- Ta2NbSbO10 (Pm, No. 6): DFT-PBEsol density 5.289 g/cm³, mean distance to the nearest neighbour 1.877 Å, lattice constant a 5.267 Å, lattice constant b 3.530 Å, lattice constant c 12.44 Å, β of the conventional cell 90.22 °